Calculated properties

Formula	Space group	Case	Method	Remark	Surface formation energy [J m-2]	observed
trirutile F6Li2Ti	-	(001)-oriented surface, film 4.5 angstroms in thickness	DFT (PBEsol)	-	0.3	-
AgLaSb2	P4/nmm	(100)-oriented surface, film 4.4 angstroms in thickness	DFT (PBEsol)	-	0.9	-
Li4N2Sr	I4_1/amd	(110)-oriented surface, film 5.3 angstroms in thickness	MACE-MPA-0+D3(BJ) (machine-learned potential)	-	1.4	-
CoNiSi	Pnma	(100)-oriented surface, film 9.8 angstroms in thickness	SevenNet-l3i5 (machine-learned potential)	-	1.9	-
rhombohedral Sb	-	(10-11)-oriented surface, film 10.8 angstroms in thickness	PW91	-	0.3	-
Nb4CN2	I-4m2	(100) surface, 10.9 Å film	PET-OMat-S (machine-learned potential)	-	1.5	-
IrZr2	I4/mcm	(101)-oriented surface, film 6.4 angstroms in thickness	PET-OMAD-S (machine-learned potential)	-	1.8	-
ordered CoGe0.5Si0.5	P2_1	(001)-oriented surface, film 4.5 angstroms in thickness	DFT (PBE)	doubtful: it includes the strain energy of another functional's geometry	1.7	-
ZrTiN	Pmn21	(100) surface, 4.7 Å film	DFT (PBEsol)	doubtful: it includes the strain energy of another functional's geometry	2.5	-
O5TaV	P2_1/m	(010)-oriented surface, film 9.3 angstroms in thickness	LDA+U	doubtful: it includes the strain energy of another functional's geometry	0.9	-
SnGe4Se2Te3	Cm	(010) surface, 4.1 Å film	DFT-LDA	doubtful: it includes the strain energy of another functional's geometry	0.3	-
rock-salt CTa	-	(001)-oriented surface, film 4.5 angstroms in thickness	WC	doubtful: it includes the strain energy of another functional's geometry	2.0	CTa (phase not stated): mean surface energy = 1.29 J/m² (1373 K)
Ni3Pt	C2/m	(001)-oriented surface, film 8.5 angstroms in thickness	DFT (PBE)	-	1.8	-
chalcopyrite AgGaS2	I-42d	(110) surface, 8.2 Å film	MACE-MPA-0 (machine-learned potential)	-	0.3	-
As2BeSn	R3m	(11-20)-oriented surface, film 6.0 angstroms in thickness	SCAN	doubtful: it includes the strain energy of another functional's geometry	0.7	-
hexagonal Cl3La	P6_3/m	(0001)-oriented surface, film 8.7 angstroms in thickness	PET-OMat-S+D3(BJ) (machine-learned potential)	-	0.5	-